Compound	Symmetry	Case	Theory	Remark	Maximum zone-center phonon frequency (no LO-TO splitting) [cm⁻¹]
PbSnCd2Ge2P2As2	P1	-0.8% biaxial strain parallel to (100)	r2SCAN	without LO-TO splitting	320
SnAl2Ru3	P-3m1	constrained to the Fe3Al2Sn lattice	MACE-MPA-0 (machine-learned potential)	without LO-TO splitting	385
BiCdTlCl6	P312	-	HSE06	without LO-TO splitting	248
Ra2AsI	R-3m	-3% strain along [11-20], no Poisson relaxation	r2SCAN	without LO-TO splitting	136
cubic TiC	-	+1.5% strain along [110], no Poisson relaxation	HSE06	without LO-TO splitting	522
Na2InScS4	P-3m1	-	r2SCAN	without LO-TO splitting	367
GaRh7	Fm-3m	uniaxially strained by +2.4% along [001]	r2SCAN	without LO-TO splitting	259
ZnCuAgSiSe4	I-4	-	PBEsol	without LO-TO splitting	392